Calculated properties

Task: estimate the r2SCAN result for MgBeSn2As4 [I-4] (remark: without LO-TO splitting).
Answer: ω_max(Γ) 480 cm^-1